| Formula | Space group | System | Functional | Remark | Substitution energy [eV] |
|---|---|---|---|---|---|
| BaPtCu | P-6m2, no. 187 | Au<sub>Pt</sub> center, 1 out of 8 | PBEsol | - | -0.05 |
| BaAuSn3 | I4mm | In substituting for Au, 1 in 5 | PET-MAD-S 1.6 (machine-learned potential) | - | 0.98 |
| NbRh | Pmma, no. 51 | In<sub>Rh</sub> center (site 1 of 2), 1 out of 12 | r2SCAN | - | 1.16 |
| monoclinic HfO2 | P21/c | Rh substituting for Hf, 1 in 8 | MS0 | doubtful: it includes the strain energy of another functional's geometry | 9.57 |
| PdPtSb<sub>2</sub> | P-3m1, no. 164 | Si<sub>Sb</sub> center, 1 out of 18 | SevenNet-l3i5 (machine-learned potential) | - | -0.53 |
| Ca<sub>2</sub>Zn<sub>4</sub>AlGe<sub>3</sub> | P-4m2, no. 115 | Ag<sub>Zn</sub> center (site 3 of 3), 1 out of 16 | MACE-MPA-0 (machine-learned potential) | - | 0.04 |
| ZrS<sub>2</sub> | P6<sub>3</sub>mc, no. 186 | Hf<sub>Zr</sub> center, 1 out of 8 | HSE06+D3(BJ) | doubtful: it includes the strain energy of another functional's geometry | -0.06 |
| ordered InP<sub>0.75</sub>Sb<sub>0.25</sub> | P1, no. 1 | Se<sub>Sb</sub> center (site 1 of 2), 1 out of 4 | PBEsol | doubtful | -0.56 |
| Hf<sub>3</sub>Zr<sub>2</sub>SSe<sub>9</sub> | P3m1, no. 156 | Sb<sub>Se</sub> center (site 1 of 9), 1 out of 36 | HSE06+D3(BJ) | doubtful: it includes the strain energy of another functional's geometry | 2.85 |
| monoclinic Ag<sub>2</sub>CO<sub>3</sub> | - | Ga<sub>Ag</sub> center, 1 out of 12 | MS-B86bl | doubtful: it includes the strain energy of another functional's geometry | -1.36 |
| La3Ru2Sn7 | P2/m | In substituting for Sn (site 3 of 4), 1 in 14 | r2SCAN+SOC | doubtful: it includes the strain energy of another functional's geometry | 0.20 |
| LaCu<sub>2</sub>Sb<sub>2</sub>Se<sub>2</sub>O<sub>4</sub> | I4/mmm, no. 139 | Li<sub>Cu</sub> center, 1 out of 8 | rVV10 | - | -1.53 |
| CsCl-type PdAl | - | Zr<sub>Pd</sub> center, 1 out of 16 | LDA+SOC | doubtful | 2.15 |
| Y<sub>2</sub>Ir<sub>2</sub>O<sub>7</sub> | Fd-3m, no. 227 | In<sub>Ir</sub> center, 1 out of 8 | HSE06 | - | -1.61 |
| NiTeO2 | R-3m | N substituting for O, 1 in 16 | r2SCAN | doubtful | 3.56 |
| 1T-NbS<sub>2</sub> | - | O<sub>S</sub> center, 1 out of 18 | rVV10 | - | -1.91 |